Ag3SSe [C2/m]; r2SCAN; density of states at the Fermi level 0.33 per eV per atom
As2NbNi4 [P4_2/mnm]; r2SCAN; density of states at the Fermi level 0.74 per eV per atom
Y5IrSe4 [I4/mmm]; r2SCAN; density of states at the Fermi level 0.45 per eV per atom
NbS4Se2Ta2 [Cm]; r²SCAN+rVV10; density of states at the Fermi level 0.22 per eV per atom
CoIrSn4 [P4/mmm]; r2SCAN; density of states at the Fermi level 0.40 per eV per atom
Ca2FeGa4Ir3 [P-4m2]; r2SCAN; density of states at the Fermi level 0.40 per eV per atom
HfNi2Sc [Amm2]; r2SCAN; density of states at the Fermi level 0.57 per eV per atom
Al2Fe9Ta [P4/mmm]; r2SCAN; density of states at the Fermi level 0.38 per eV per atom